With r²SCAN, we obtain for Sn3TaC in Pm-3m an energy of formation of 1.31 eV/atom.
Calculations on La2Cu2GeAl in P-6m2 with r²SCAN yield a resistivity times mean free path, ρλ (along c) of 59.69 10⁻¹⁶ Ω m².
With rSCAN, we obtain for B2 CoSi ((001)-plane biaxial strain: -0.75%) a net moment of 0.45 μB/atom.
Calculations on Ti2HgCl4 in C2/m (under an applied pressure of 1 GPa) with r²SCAN+D3(BJ) yield a lattice constant a of 17.50 Å, a lattice constant b of 3.192 Å, a lattice constant c of 5.791 Å, a density of 4.501 g/cm³, a mean distance to the nearest neighbour of 2.549 Å and a shortest distance from Ti to its first shell of neighbours of 2.429 Å.
With LDA, we obtain for Nb3TeSe8 in C2/m (remark: doubtful: it includes the strain energy of another functional's geometry) an energy of mixing from TeSe2 and NbSe2 in the C2/m structure of 75.67 meV/atom.
With PET-OMat-S (machine-learned potential), we obtain for Ir8PdPt in P4/m a transverse speed of sound in a polycrystal of 2.798 km/s and an elastic Debye temperature of 378.8 K.
Calculations on YMg5Pd3Zn3 in Imm2 with vdW-DF-cx (remark: doubtful: it includes the strain energy of another functional's geometry) yield an energy of formation of -0.42 eV/atom.
Calculations on B5N3AsP in Amm2 with HISS+SOC yield a density of states within about 0.4 eV of the Fermi level of 0.102 states/eV per atom.
Calculations on AlInS3 in Cc with AM05 yield a volume of 27.1 Å³/atom.
Calculations on TiRuRh2 in P4/mmm with r²SCAN yield a phonon-limited resistivity at 300 K of 17.6 μΩ cm.
Calculations on Hf2ZrGa3 in Cmmm ((001)-plane biaxial strain: +2.25%) with HSE06 yield a theoretical band gap of 0.00 eV.
Calculations on Ca4Ta2O9 in P63/m with GGA-PBEsol yield a mean electron mass of 1.27 m_e.